First-principles data

- Ba4AsP [P4/mmm], (101) surface, 4.4 Å film: DFT (PBEsol) E_vac − E_F 2.06 eV
- monoclinic CoTiSi(010) slab [No. 11], 5.5 Å thick: vdW-DF2 E_vac − E_F 4.34 eV
- YCu2As2 [P-3m1], (11-20) surface, 8.1 Å film: DFT (PBEsol) E_vac − E_F 4.39 eV
- trigonal Al2Cu3Pd4(10-10) slab [No. 164], 10.9 Å thick: DFT (PBEsol) E_vac − E_F 4.62 eV
- tetragonal Pd4RhCa5(110) slab [No. 123], 5.0 Å thick: r2SCAN+SOC E_vac − E_F 2.73 eV
- tetragonal PtRuHfSi2(100) slab [No. 119], 5.9 Å thick: HISS+SOC E_vac − E_F 4.77 eV
- tetragonal Au2PtMg3(110) slab [No. 123], 9.0 Å thick: HSE06 hybrid DFT E_vac − E_F 4.10 eV
- Sb3Se4 [R-3m], sheet, 1 layer: HSE06+D3(BJ) (remark: doubtful) E_vac − E_F 4.49 eV